With PBEsol, we obtain for tungsten replacing iridium at the 60-degree (1/2)⟨110⟩ dislocation in Ir (space group No. 225) (b = 1/2⟨110⟩, ξ ∥ ⟨110⟩, (111) glide plane, defect repeated periodically every 8.1 Å along the line) a core-centre distance of the minimum-energy site of 2.1 Å.

With PBEsol, we obtain for Ta_i at the 71° mixed 1/2⟨111⟩ dislocation in Ta (space group No. 229) (b = 1/2⟨111⟩, ξ ∥ ⟨111⟩, (110) glide plane, defect repeated periodically every 8.5 Å along the line) a core-centre distance of the minimum-energy site of 1.7 Å and a Voronoi excess volume of its most favourable core site before segregation of 6.5 %.

Calculations on substitutional Si on the Nb site at the 1/2⟨111⟩ edge dislocation in Nb (space group No. 229) (b = 1/2⟨111⟩, ξ ∥ ⟨112⟩, (110) glide plane, defect repeated periodically every 8.0 Å along the line) with PBEsol yield a core-centre distance of the minimum-energy site of 0.8 Å.